DFT results

## monoclinic HfO2(010) between TiN(001) electrodes with 7.5 more O per nm², Ti atom (bonded to 4 N at 1.93 to 2.19 Å and 1 C at 2.08 Å; bonded to the added C; 0.3 Å into the electrode from the electrode's outer plane) at C on O's site (1.0 Å outside the electrode's outer plane) in a stack
r²SCAN ΔSCF results
remark: atoms' shifts narrowly missed their lab check; one small model of the interface; includes a wider rearrangement of the stack; atoms move off their sites
Ti 2p3/2 BE (vs. EF, calibrated to one measured line): 455.38 eV
Ti 2p XPS chemical shift from the mean line of the electrode interior in the defect-free stack: 0.23 eV

## clean TiN(100) slab, surface Ti atom (bonded to 5 N, and to N of the adsorbate; 0.2 Å above the adsorbate-free surface's top heavy atom) beside the adsorbed product of the step SiH3(NiPr2) → SiH3* + NiPr2*, surface concentration Γ = 0.86 nm⁻²
PBEsol ΔSCF on r²SCAN+rVV10 geometries results
remark: its lab check passed, but had no case like this; its calibration, in a metal, may not carry over; the product may have lower forms
Ti 2p3/2 binding energy (referenced to the Fermi level, calibrated to one measured line): 455.23 eV

## chlorinated rutile TiO2(110), with 2.6 terminal Cl and 2.6 bridging Cl per nm², surface Ti atom (bonded to 5 O, and to S of the adsorbate; 2.6 Å below the adsorbate-free surface's top heavy atom) beside intact adsorbed EtSH, surface concentration Γ = 0.87 nm⁻²
PBEsol ΔSCF on r²SCAN+rVV10 geometries results
remark: its lab check passed, but had no case like this; its calibration, in a metal, may not carry over; less sure, as electrons probably drifted into a level that the hole pulls down; less sure for a transition metal in a compound
Ti 2p3/2 BE (vs. E_vac of the adsorbate-free surface, one-point calibration to experiment): 463.68 eV

## amorphous Ta2O5 with 4.7 OH groups/nm², Ti atom (in C9H21O3Ti; bonded to 3 O, and to 3 O of the surface) of the adsorbed product of the step O-H* + Ti(OiPr)4 → O-Ti(OiPr)3* + iPrOH, surface concentration Γ = 0.79 nm⁻²
PBEsol ΔSCF on r²SCAN+rVV10 geometries results
remark: its lab check passed, but had no case like this; one small patch, and a learned potential made the glass; the surface is metastable, as it has a lower form; its calibration, in a metal, may not carry over; the product may have lower forms; less sure for a transition metal in a compound
Ti 2p3/2 BE (vs. E_vac of the adsorbate-free surface, one-point calibration to experiment): 461.99 eV

## clean Al(111) surface, Ti atom (in Cl3Ti; bonded to 3 Cl, and to 4 Al of the surface) of the adsorbed product of the step TiCl4 → TiCl3* + Cl*, surface concentration Γ = 0.91 nm⁻²
r²SCAN ΔSCF on r²SCAN+rVV10 geometries results
remark: its lab check passed, but had no case like this; its calibration, in a metal, may not carry over; the product may have lower forms; less sure for a transition metal in a compound
Ti 2p3/2 binding energy (referenced to the Fermi level, calibrated to one measured line): 453.84 eV

## TiN(001)/amorphous ZrO2/TiN(001) with an excess of 5.2 O atoms nm⁻², Ti atom (bonded to 5 N at 2.03 to 2.16 Å and 1 O at 2.19 Å; bonded to the added O; 2.1 Å into the electrode from the electrode's outer plane) at O on N's site (4.3 Å into the electrode from the electrode's outer plane) in a stack
LAK ΔSCF on r²SCAN geometries results
remark: atoms' shifts narrowly missed their lab check; one small model of the interface
Ti 2p3/2 BE (vs. EF, calibrated to one measured line): 455.32 eV
Ti 2p XPS chemical shift from the mean line of the electrode interior in the defect-free stack: 0.35 eV

## clean Ti(0001) surface, surface Ti atom (bonded to 9 Ti, and to 2 Cl and W of the adsorbate; 0.3 Å above the adsorbate-free surface's top heavy atom; one of 2 alike) beside the adsorbed product of the step WCl5 → WCl4* + Cl*, surface concentration Γ = 0.84 nm⁻²
RPBE ΔSCF on r²SCAN+rVV10 geometries results
remark: its lab check passed, but had no case like this; the product may have lower forms
Ti 2p3/2 binding energy (referenced to the Fermi level, calibrated to one measured line): 453.85 eV
Ti 2p3/2 binding energy shift relative to the substrate peak: 0.11 eV

## orthorhombic Hf0.5Zr0.5O2 capacitor with TiN(111) electrodes and an excess of 5.6 oxygen atoms per nm², Ti atom (bonded to 2 N at 2.11 Å, 3 O at 2.15 to 2.25 Å and 1 Ti at 2.89 Å; 2.0 Å from the defect's centre; in the electrode's outer plane that the polarization points towards) at an N vacancy (1.1 Å into the electrode from the electrode's outer plane that the polarization points towards) in a stack
PBEsol ΔSCF on r²SCAN geometries results
remark: atoms' shifts narrowly missed their lab check; one small model of the interface; the oxide has a head-to-head domain wall
Ti 2p3/2 BE (vs. EF, calibrated to one measured line): 455.12 eV
Ti 2p XPS chemical shift from the mean line of the electrode interior in the defect-free stack: -0.48 eV
initial-state part of ΔEB(Ti 2p) w.r.t. the mean EB of interior electrode sites with the defect absent: -0.29 eV
final-state contribution to the Ti 2p core-level shift relative to the mean line inside the electrode without the defect: -0.19 eV

## clean wurtzite ZnO(10-10), Ti atom (in C9H21O3Ti; bonded to 3 O, and to 2 O and Zn of the surface) of the adsorbed product of the step Ti(OiPr)4 → Ti(OiPr)3* + OiPr*, surface concentration Γ = 0.75 nm⁻²
PBEsol ΔSCF on r²SCAN+rVV10 geometries results
remark: its lab check passed, but had no case like this; its calibration, in a metal, may not carry over; the product may have lower forms; less sure, as electrons probably drifted into a level that the hole pulls down; less sure for a transition metal in a compound
Ti 2p3/2 BE (vs. E_vac of the adsorbate-free surface, one-point calibration to experiment): 462.51 eV

## amorphous SiO2 between TiN(001) electrodes with 1.7 more O per nm², Ti atom (bonded to 5 N at 2.02 to 2.14 Å and 1 H at 2.08 Å; bonded to the added H; in the electrode's outer plane) at H on O's site (2.0 Å into the amorphous SiO2 from the electrode's outer plane) in a stack
PBEsol ΔSCF on r²SCAN geometries results
remark: atoms' shifts narrowly missed their lab check; one small model of the interface
Ti 2p3/2 BE (vs. EF, calibrated to one measured line): 455.61 eV
Ti 2p XPS chemical shift from the mean line of the electrode interior in the defect-free stack: 0.07 eV
initial-state part of ΔEB(Ti 2p) w.r.t. the mean EB of interior electrode sites with the defect absent: 0.07 eV
final-state contribution to the Ti 2p core-level shift relative to the mean line inside the electrode without the defect: 0.00 eV

## clean Co(0001) surface, Ti atom (bonded to 4 Cl, and to Co of the surface) of intact adsorbed TiCl4, surface concentration Γ = 1.19 nm⁻²
PBEsol ΔSCF on r²SCAN+rVV10 geometries results
remark: its lab check passed, but had no case like this; its calibration, in a metal, may not carry over; about the mean of a spin-split line; less sure for a transition metal in a compound
Ti 2p3/2 binding energy (referenced to the Fermi level, calibrated to one measured line): 454.43 eV